* Cs2NaCoC6N6 (Fm-3m, no. 225), biaxially strained by +3.6% in the (001) plane, cell otherwise fixed: DFT-PBEsol (remark: doubtful) electron effective mass m* 5.78 m_0